1. monoclinic HfMoGe4 (No. 12): r2SCAN mean Hf-site bond distance (CN = 10) 2.843 Å